Computed values

DFT-PBEsol run on YSi [Cmcm], jump of one host Si atom into a neighboring Si vacancy, 3.84 Å jump with fractional vector 0, 0, -1 (remark: not checked against measurements; not relaxed in its magnetic state) finished: saddle-point energy relative to the initial state = 3.35 eV
RPBE run on Al diffusion along the Σ5 (310)[001] symmetric tilt grain boundary in fcc Cu (remark: the same calculation in r2SCAN missed its lab check) finished: diffusion barrier of the Al_CuV_Cu pair along [001] = 0.49 eV, diffusion barrier of the Al_CuV_Cu pair along [1-30] = 0.61 eV, Al interstitial(cy) migration barrier along [001] = 0.41 eV
DFT-PBEsol run on cubic Mo [Im-3m], atomic hydrogen adsorbed on the (110) surface, unreconstructed, with the step along [1-11], on the vicinal (5 4 -1) surface with terraces 11.5 Å wide, one H per 8.1 Å of step, with H at the step, bonded to 2 Mo of the terrace and 1 Mo of the step's edge (remark: not checked against measurements; on a coarse k-mesh; may be a saddle) finished: site energy referenced to the most favourable position at the step = 0.16 eV
RPBE on rescaled r2SCAN geometries run on cubic W [Pm-3n], F–vacancy complex, energetically most favorable W site, F adjacent to 3 W (remark: not checked against measurements) finished: interstitial F–vacancy binding energy without zero-point correction (positive = attractive) = 3.35 eV, F–vacancy binding energy (relative to interstitial F, positive for attraction, with r2SCAN ZPE correction) = 3.36 eV
DFT-PBEsol run on cubic AlIr [Pm-3m], H atoms randomly occupying interstitial sites, 6.1 defects per 100 lattice sites (remark: a cell changed shape, which a film might not allow; not fully relaxed) finished: RMS atomic displacement from lattice sites = 0.09 angstrom, largest principal strain against the perfect crystal at equal volume (in any cell, uncertain by up to 2 points) = 4.4 %, mean coordination number (CN) of an interstitial with Al atoms = 2.9, mean coordination number (CN) of an interstitial with Ir atoms = 2
HSE06 on r2SCAN geometries run on InGaZnO4 (R3m) with La on 25% of the In sites (3.1×10²¹ cm⁻³), crystal with Ga and Zn in separate layers, periodic array of neutral dopants, at the undoped r2SCAN lattice, no spin-orbit coupling (remark: this method missed its lab check) finished: calculated bandgap shift upon doping, measured between the host-like band edges = 0.333 eV
ωB97X-D3(BJ) run on transition state of the gas-phase oxidative addition Ir(acac)(CO) + H2O → IrH(acac)(OH)(CO), singlet path; acac: acetylacetonate finished: bond-breaking O···H distance = 1.41 angstrom, Mayer bond order of the breaking O–H bond = 0.31, bond-forming Ir···O distance = 2.06 angstrom, MBO(Ir···O) for the bond being formed = 0.68, bond-forming Ir···H distance = 1.60 angstrom, MBO(Ir···H) for the bond being formed = 0.72
rev-vdW-DF2 on r2SCAN+rVV10 geometries run on amorphous Zr₂Al₂O₇ network, one He atom, energetically preferred site in one glass model, centered 2.19 Å from the nearest atom of the unperturbed network, closest approach He–O at 2.30 Å (remark: not checked against measurements; a learned potential made the glass) finished: solution energy E_sol (gas-phase reference, negative = bound) = 0.58 eV
DFT-PBEsol run on antipolar orthorhombic (Pbca) Hf0.5Zr0.5O2 with Y on 6.25% of the cation sites and compensating vacancies on 1.56% of the O sites, clamped to the polar phase's (001) plane at +1% biaxial strain, in its own lowest orientation, one quasi-random Hf15Zr15Y2O63 cell (remark: not checked against measurements) finished: minimum pseudocubic lattice parameter = 4.991 angstrom, intermediate edge length of the pseudocubic cell = 5.100 angstrom, max(a_pc, b_pc, c_pc) = 5.306 angstrom
r2SCAN+rVV10 run on H-terminated Si(100)-(2×1) (one H per dimer atom), gain peak (mostly the symmetric C-H stretch of CH3 bonded to Si) in the infrared difference spectrum (after less before, reacting groups only, field normal to the surface, 20 cm-1 line width) of the step Si-H* + SiMe3Cl → Si-SiMe3* + HCl, lateral cell size 1.2 nm² (remark: the product may have lower forms) finished: harmonic frequency = 3010 cm⁻¹
ωB97X-D3(BJ) run on gaseous Mo(CO)5(N2)⁺, doublet, cation of: pentacarbonyl(dinitrogen)molybdenum finished: widest angle at molybdenum between Mo–C and Mo–N bonds = 180 °
ωB97M-V/SMD//B3LYP-D4 run on the first transition state in the aqueous cleavage of the Si-C bond of Si(OH)3-CH2Cl (a cluster model of a low-k film, as made or after a plasma) by water, 3 further explicit waters, in pure water, associative path; at this point: Si-O forms finished: Wiberg bond index of the Si–C bond to the leaving group = 0.74, partial charge on the central Si from IAO population analysis = 1.80 e, partial charge on the leaving carbon from intrinsic atomic orbital analysis = -0.69 e, Wiberg bond order (WBO) of the forming silicon–oxygen bond = 0.20
PBE0-D3(BJ)//ωB97X-D3(BJ) run on gas-phase DI channel e⁻ + OsF₅ → 2e⁻ + OsF₄⁺ + F (remark: not checked against measurements; a ground state's spin is unsure) finished: thermodynamic energy threshold E_thr at 0 K = 14.24 eV
r2SCAN+rVV10//rev-vdW-DF2 run on Hf/N-terminated HfN(100) with adsorbed Hf(NH₂)I (remark: the same calculation in rev-vdW-DF2 missed its lab check; the program warned about an electronic state) finished: formation energy referenced to solid Hf and gas-phase HI, NH₃ and H₂ = -3.80 eV
r2SCAN+rVV10 run on one Cs atom on free-standing pristine monolayer 1T-HfS2, at the transition state for passing through (remark: the spin state depends on the k-mesh) finished: Hirshfeld moment on Cs = 0.00 Bohr magnetons, spin moment of the whole cell (N↑ − N↓) = 1 Bohr magnetons
r2SCAN+rVV10 run on bare TiN(100), ethanethiol adsorbed, 1.16 nm² cell finished: Δμ per cell on adsorption (positive for positive end outward) = 0.27 e Å, adsorption-induced work function change = -0.44 eV, zero-point energy correction to the adsorption energy = 0.03 eV, harmonic ΔS of adsorption at 250 °C and 1 bar = -157 J/(mol K)
ωB97M-V/SMD//B3LYP-D4 run on second intermediate in the aqueous cleavage of the Si-Si bond of Si(SiH3)2(OH)-SiH3 (a cluster model of silicon) by water, 6 further explicit waters, in pure water, associative path; at this point: with the bond broken and a new group on the center finished: partial charge on the central Si from IAO population analysis = 1.03 e, partial charge on the leaving silicon from intrinsic atomic orbital analysis = -0.25 e
r2SCAN+rVV10 run on Pca2₁ ZrO₂ with Gd on 3.12% and Nb on 3.12% of the cation sites, no applied stress, one quasirandom Zr₃₀GdNbO₆₄ supercell, single-domain homogeneous reversal, Pbcm-mediated, O crossing from one side of the cation planes to the other (remark: not checked against measurements) finished: polarisation switching barrier = 126.7 meV per formula unit, ΔE(reversed − initial), same dopant site occupancy = 0.3 meV per formula unit, half the switched polarization along c = 66.4 μC/cm2
detailed balance with unit sticking on r2SCAN+rVV10//rev-vdW-DF2 run on SiH₃OC(CH₃)(CHC(CH₃)(O)) on the Si-terminated NiSi₂(111) surface (remark: the same calculation in rev-vdW-DF2 missed its lab check on binding energies; a lower, chelated state may have been missed) finished: log10 of the desorption rate constant in s⁻¹ at 200 °C = -1.4, log10 of the desorption rate constant in s⁻¹ at 300 °C = 2.1, log10 of the desorption rate constant in s⁻¹ at 400 °C = 4.6
HSE06-D3(BJ)//r2SCAN+rVV10 with a ωB97M-V cluster correction run on α-cristobalite SiO2(101) with 4.9 Si-CH3 per nm², etch step (*O)3Si(CH3) + H2O(g) → (*O)2Si(CH3)(OH) + *OH (H2O breaking the Si-O back bond), periodic slab with a lateral area of 1.63 nm² (remark: r2SCAN+rVV10 missed its lab check on barriers; a lower path may exist) finished: activation energy from the adsorbed state = 1.86 eV, energy of the transition state with respect to the infinitely separated reactants = 1.53 eV, activation energy of the reverse reaction = 0.43 eV, overall reaction barrier, taken as the greatest climb from any state to one after it = 1.86 eV
r2SCAN+rVV10 run on In-doped rocksalt Al₀.₈₃Sc₀.₁₇N with 16.7% of the cation sites substituted, 0 GPa, Al₃₂Sc₈In₈N₄₈ quasirandom supercell, single configuration finished: average Bader charge of Al = 2.52 e, average Bader charge of Sc = 1.91 e, average Bader charge of In = 1.69 e, average Bader charge of N = -2.28 e
RPBE ΔSCF on r2SCAN+rVV10 geometries run on bare Ir(111), N atom (in C2H6N; bonded to 2 C, and to 2 Ir of the surface) of the adsorbed product of the step Hf(NMe2)4 → Hf(NMe2)3* + NMe2*, coverage 0.98 per nm² (remark: its lab check passed, but had no case like this; the product may have lower forms) finished: N 1s XPS peak position on a Fermi-referenced binding-energy scale calibrated with one measured line = 398.73 eV
LAK run on interstitial O in a stack of amorphous HfO2 between TiN(001) electrodes with 5.2 more O per nm², 4.3 Å from the electrode's outer plane at interface 1, in the amorphous HfO2, 8.6×10¹³ per cm² (remark: one site in one model; includes a wider rearrangement of the stack; another form of the defect shifts it differently; only its sign was checked against measurements) finished: ΔΦ_B,n (> 0 when the effective work function increases) = 0.50 eV
optB88-vdW//rev-vdW-DF2 run on dissociation of adsorbed Ti(CH₃)Cl₂ into Ti(CH₃)Cl* and Cl* on Si-terminated C54 TiSi₂(111) (remark: the same calculation in rev-vdW-DF2 missed its lab check; a pose that displaces a surface atom is lower) finished: transition-state energy relative to the adsorbed reactant = 0.24 eV
transition-state theory on rev-vdW-DF2//r2SCAN+rVV10 run on bare Ru(0001), reaction Hf(NO3)4 → HfN4O12* (with its ring open) at a full inhibitor layer of aniline (bound by aniline → C6H6N* + ½ H2; 1.9 per nm²), 1.57 nm² cell, gas at 10 Pa (remark: not checked against measurements; from a constrained structure, not a true saddle; with estimated vibrations) finished: Arrhenius E_a of the reaction from the adsorbed state at 250 °C = 0.03 eV, log10 of the first-order rate constant for reaction of the adsorbed species, in s⁻¹, at 250 °C = 12.9, log10 of the rate constant of the reverse reaction in s⁻¹ at 250 °C = -0.4, log10 of the fraction of impinging molecules that react at 250 °C = 0.0
ωB97M-V/SMD//B3LYP-D4 with no outer waters run on water-solvated [Ni(CH₂N₅)₂(H₂O)₄] complex, octahedral, triplet, ligand bound by 2 ring N; ligand, in any protonation state: 5-aminotetrazolate finished: lowest Wiberg bond order from Ni to the ligand's ring N = 0.23, highest Wiberg bond order from Ni to the ligand's ring N = 0.25, lowest Ni–H2O bond order (Wiberg) = 0.14, largest Ni–water Wiberg bond order = 0.15
HSE06 ΔSCF on r2SCAN+rVV10 geometries run on a-Al₂O₃ (7.2 OH/nm²), surface O atom (bonded to H and Al, and to B of the adsorbate; 0.2 Å below the adsorbate-free surface's top heavy atom) beside intact adsorbed BF3, at a coverage of 0.90/nm² (remark: its lab check passed, but had no case like this; one small patch, and a learned potential made the glass; the surface is metastable, as it has a lower form; a bond of the surface opens) finished: O 1s core-electron binding energy (CEBE) from the adsorbate-free substrate's vacuum level on a scale anchored to one measured line = 539.03 eV, O 1s BE shift from the substrate signal = 3.03 eV
B2GP-PLYP-D3(BJ)//ωB97X-D3(BJ) run on gaseous MoO(OH)2, name: dihydroxooxomolybdenum (remark: not checked against measurements) finished: anion vertical detachment energy = 1.46 eV
DFT-r2SCAN run on a-InGaZnO₄ (cooling rate 270 K/ps), O atom (bonded to 2 In, 1 Ga and 1 Zn at 1.89 to 2.35 Å), non-defective cell, melt-quench realization 3 (remark: such values missed their lab check; a learned potential made the glass; the sign means little, as η is near 1) finished: ¹⁷O quadrupolar coupling constant C_Q = 3.06 MHz, η (EFG) = 0.90
ωB97M-V without VV10//ωB97X-D3(BJ) run on gaseous GaClBr2, name: dibromochlorogallium (remark: not checked against measurements) finished: mean static electronic polarizability volume α′ = 12.6 Å³
DFT-PBEsol run on rutile-phase TiO₂ with 1 substitutional Hf on the Ti sublattice per 8-formula-unit supercell, (110) film biaxially strained by 0%, space group C2/m, indexed on the ideal rutile cell with a ≤ b (remark: the same calculation in PBEsol on the r2SCAN+rVV10 structure missed its lab check; for one orientation of the dopants) finished: a-axis high-frequency permittivity ε_∞ = 6.69, high-frequency dielectric constant along b = 6.69, high-frequency relative permittivity parallel to the c axis = 8.05
RPBE on r2SCAN geometries run on substitutional platinum on an tantalum site in a-Ta₄N₅, site average (remark: not checked against measurements; a learned potential made the glass; other atoms move most in some hops; some hops don't start from their lowest state; sites were chosen for an easy hop of the host's atom) finished: migration barrier into a neighboring Ta vacancy = 1.17 eV